Calculated properties

rutile SnO2 (space group P42/mnm) was studied in PBEsol, where its enthalpy of formation equals -1.54 eV atom⁻¹. As measured, SnO2 (P42/mnm) has a formation enthalpy of -2.006 eV/atom (tetragonal, 298 K).
Within PBE, SiSn (space group Pm) is found to have an enthalpy of formation of 0.17 eV atom⁻¹.
Within PBE+U, B$_6$Gd$_2$Rh$_9$ (space group P6/mmm) is found to have an enthalpy of formation of -0.63 eV atom⁻¹.
Pb3SnNb2O9 (space group P4/mmm) was studied in r2SCAN (remark: doubtful: it includes the strain energy of another functional's geometry), where its enthalpy of formation equals -1.96 eV atom⁻¹.
CuIn (space group R-3m) was studied in LDA (remark: doubtful: it includes the strain energy of another functional's geometry), where its enthalpy of formation equals 0.18 eV atom⁻¹.
Within PBE, TiTaNbCo9 (space group Amm2) is found to have an enthalpy of formation of -0.22 eV atom⁻¹.
Within MACE-MPA-0 (machine-learned potential), Al$_6$Cu$_5$Ir (space group Pmmm) is found to have an enthalpy of formation of -0.31 eV atom⁻¹.
Within AM05, Ag$_6$CdLi (space group P4/mmm) is found to have an enthalpy of formation of -0.09 eV atom⁻¹.
Mo$_2$NbTi (space group Fm$\bar{3}$m) was studied in PET-MAD-S 1.6 (machine-learned potential), where its enthalpy of formation equals -0.09 eV atom⁻¹.
Within PBE, FeGa$_8$Tb$_2$ (space group P4/mmm) is found to have an enthalpy of formation of -0.45 eV atom⁻¹.
Li2TaNbO6 (space group P4/m) was studied in MACE-MPA-0 (machine-learned potential), where its enthalpy of formation equals -2.66 eV atom⁻¹.
Li7TiO6 (space group R3) was studied in PBEsol, where its enthalpy of formation equals -2.09 eV atom⁻¹.